First-principles data

Negative charge carriers (e⁻) in antiperovskite AlCHo₃ was studied in r²SCAN + SOC (remark: The undoped crystal's own electrons and holes change the coefficient by 10 μV/K or more up to 10²⁰ per cm³ at 300 K, up to 10²⁰ at 600 K and up to 10²¹ at 900 K, and the second set's often at heavier doping and lower temperature too. Those values hang on the overlap, and on giving electrons and holes the same relaxation time. r2SCAN can close a real gap. In the DFT code and without spin-orbit coupling, HSE06 gives these bands no gap), where its maximum S²σ/τ at 300 K equals 6.4 ×10¹⁰ W/(m K² s), its maximum S²σ/τ at 600 K equals 17 ×10¹⁰ W/(m K² s) and its maximum S²σ/τ at 900 K equals 27 ×10¹⁰ W/(m K² s).
Within r²SCAN+rVV10, C₁₆H₁₀ClN₃O₂Zn (P2₁/m) is found to have an average on-site force constant of Zn of 134 N/m, an average on-site force constant of C of 803 N/m, an average on-site force constant of O of 414 N/m, an average on-site force constant of N of 625 N/m, an average on-site force constant of H of 233 N/m and an average on-site force constant of Cl of 65 N/m.
Within r2SCAN, U4Re7Si6 (Im-3m) is found to have an average phonon frequency of the U atoms of 111 1/cm, an average phonon frequency of the Re atoms of 145 1/cm and an average phonon frequency of the Si atoms of 332 1/cm.
Within r²SCAN + SOC, S₄SeSn₅ (C2/m) (remark: The undoped crystal's own electrons and holes change the coefficient by 10 μV/K or more up to 10¹⁹ per cm³ at 300 K, up to 10²⁰ at 600 K and up to 10²⁰ at 900 K, and the second set's often at heavier doping and lower temperature too. Those values, of which some even have their sign reversed, hang on the gap, and on giving electrons and holes the same relaxation time. r2SCAN usually makes a gap too narrow. HSE06 gives these bands a gap of 0.13 eV) is found to have a smallest principal value of intrinsic σ/τ at 300 K of 0.65 ×10¹⁸ per Ω m s, a smallest principal value of intrinsic σ/τ at 600 K of 5.7 ×10¹⁸ per Ω m s and a smallest principal value of intrinsic σ/τ at 900 K of 14 ×10¹⁸ per Ω m s.